r²SCAN+rVV10 gives Fm-3m TiN(100) on P63/mmc Li3P(0001) a shortest distance across of 1.92 Å and an interface dipole of 0.951 eV.
r²SCAN+rVV10 with HSE06 band edges predicts that Im-3m Fe(111) on P63mc CdBr2(0001) [4H polytype] (remark: this method failed a lab check: a barrier's change between two metals on one substrate) has an electron barrier of 0.0573 eV and a hole barrier of 3.83 eV.
r²SCAN+rVV10 gives Pnnm NiSb2(010) on R-3c TeO3(01-12), fit 2 a shortest distance across of 1.93 Å and an interface dipole of -3.39 eV.
r²SCAN+rVV10 predicts that monolayer MoTe2 on RuO2(110) has a unrelaxed work of separation of 0.523 J/m², a spacing of 2.33 Å, a work function of the contact of 5.47 eV and a change of vacuum level on adding the sheet of -0.729 eV.
r2SCAN meta-GGA gives orthorhombic TaV2WB2 (Amm2) (partner: MgO(001), face: (0 0 1)) a work of adhesion to MgO(001) by r2SCAN of 2.25 J/m².
r²SCAN+rVV10 predicts that F-43m BP(100) on P63mc AlN(10-10), fit 3 has a shortest distance across of 1.70 Å.
r²SCAN+rVV10 with HSE06 band edges gives cubic LuNiSb(100) covered by cubic KCl(100) a valence offset (film less substrate) of -5.95 eV and a conduction offset (film less substrate) of 0.304 eV.
r²SCAN+rVV10 with HSE06 band edges predicts that cubic GaN(110) covered by trigonal MgBr2(0001), fit 3 has a valence offset (film less substrate) of -1.59 eV and a conduction offset (film less substrate) of 0.867 eV.
r2SCAN meta-GGA gives Ag/Cu an interface energy of 0.433 J/m² and a work of separation of 2.04 J/m².
HSE06 with spin-orbit coupling where it matters, at 300 K predicts that tetragonal MgHgTe2 (I-42d) has a density-of-states mass of the electrons in HSE06 of 0.12 mₑ.
r²SCAN+rVV10 gives R-3m Sb(0001) on Pna21 ZnSiN2(010) a shortest distance across of 2.65 Å and an interface dipole of -0.705 eV.
r²SCAN+rVV10 with HSE06 band edges predicts that P63/mmc GaS(0001) on Fd-3m Si(110) has a valence offset (film less substrate) of -0.787 eV and a conduction offset (film less substrate) of 0.375 eV.
dielectric-dependent PBE0 gives amorphous Al0.7Ti0.3O1.65 on GaN (remark: a learned potential made the glass) a computed insulator gap of 6.06 eV.
r²SCAN+rVV10 predicts that F-43m ZnSe(100) on Amm2 BaTiO3(100), fit 2 has a work of separation of 1.13 J/m², a shortest distance across of 1.92 Å and an interface dipole of 0.161 eV.
r²SCAN+rVV10 gives P-6m2 WN(10-12) on Fm-3m MgO(100), fit 2 (remark: this method failed a lab check: work of separation) a work of separation of 1.96 J/m².
r²SCAN+rVV10 predicts that Fm-3m TiN(100) on Fm-3m RbF(100) (remark: this method failed a lab check: work of separation) has a work of separation of 0.362 J/m².
r²SCAN+rVV10 gives a monoclinic Nb2O5(111)/monoclinic Ta2O5(111) junction, fit 2 a work of separation of 2.20 J/m², a shortest distance across of 2.01 Å and an interface dipole of -0.126 eV.
r²SCAN+rVV10 gives a tetragonal NiF2(100)/tetragonal TeO2(101) junction a work of separation of 0.547 J/m², a shortest distance across of 2.06 Å and an interface dipole of 1.39 eV.
r²SCAN+U gives tetragonal LiFeSi2O6 (P4_3) a shear modulus of 31 GPa and a Young's modulus of 79 GPa.
r²SCAN+rVV10 predicts that a tetragonal CuGaS2(101)/tetragonal AlInP2(100) [zincblende (110)] junction has a work of separation of 1.13 J/m², a shortest distance across of 2.17 Å and an interface dipole of -0.0229 eV.
r²SCAN+rVV10 with HSE06 band edges gives tetragonal SrMoO4(001) covered by cubic KMgF3(100) a valence offset (film less substrate) of -0.663 eV and a conduction offset (film less substrate) of 3.95 eV.
r²SCAN+rVV10 with HSE06 band edges gives rhombohedral RbSmS2(10-14) covered by zinc-blende ZnTe(110) (remark: 4f levels left out) a valence offset (film less substrate) of 1.27 eV and a conduction offset (film less substrate) of 0.210 eV.
r²SCAN+rVV10 with HSE06 band edges predicts that hexagonal Al5C3N(0001) covered by hexagonal MoSe2(0001) has a valence offset (film less substrate) of -0.463 eV and a conduction offset (film less substrate) of -1.36 eV.
r²SCAN+rVV10 predicts that a hexagonal TaS2(0001)/orthorhombic NiSi(001) junction, fit 3 has a work of separation of 1.35 J/m², a shortest distance across of 2.19 Å and a contact potential of 1.47 eV.
r²SCAN+rVV10 gives a fcc Au(100)/orthorhombic VB(010) junction, fit 3 a work of separation of 4.58 J/m², a shortest distance across of 2.53 Å and a contact potential of 1.13 eV.
r²SCAN+rVV10 predicts that a cubic ZnSe(110)/monoclinic ScAl3N4(010) [wurtzite (11-20)] junction has a work of separation of 0.932 J/m², a shortest distance across of 1.95 Å and an interface dipole of 0.883 eV.
r²SCAN+rVV10 gives a tetragonal SnO2(100)/zircon-type CaCrO4(100) junction a work of separation of 0.397 J/m², a shortest distance across of 2.20 Å and an interface dipole of 0.866 eV.
r2SCAN meta-GGA predicts that ZrGe2 on top of BP(001) has an interface energy of 1.00 J/m².
r²SCAN with HSE06 band edges gives the AuCa/HfO2 interface (remark: a learned potential made the glass; doubtful) a hole barrier of 4.57 eV.
r²SCAN+rVV10 predicts that a cubic CeO2(111)/rhombohedral YOF(0001) junction has a work of separation of 1.45 J/m², a shortest distance across of 2.40 Å and an interface dipole of -0.631 eV.
r²SCAN+rVV10 gives a cubic LaNi2(111)/zinc-blende AlSb(111)A junction, fit 3 (remark: this method failed a lab check: work of separation) a work of separation of 2.10 J/m².
HSE06 with spin–orbit coupling predicts that In0.9375Ga0.0625As/AlAs0.375Sb0.625, pseudomorphic on In0.875Al0.125As(001) has an electron barrier from the first layer into the second of 1.14 eV, a hole barrier from the first layer into the second of -0.0401 eV, a computed first layer's gap of 0.322 eV and a computed second layer's gap of 1.42 eV.